Calculated properties

LaZnAl [Imm2], (100) surface, 6.9 Å film
functional: r2SCAN meta-GGA
surface energy: 1.1 J/m²

KVCl6 [F-43m, No. 216], (110) surface plane, film thickness 17.0 Å
functional: PET-OMat-S (machine-learned potential)
surface energy: 0.0 J/m²

Sc2AsS [R-3m], (11-20) surface, 13.1 Å film
functional: SevenNet-0 (machine-learned potential)
surface energy: 0.9 J/m²

Pt8Ge [I4/mmm], (110) surface, 11.7 Å film
functional: PET-MAD-S 1.6 (machine-learned potential)
surface energy: 2.0 J/m²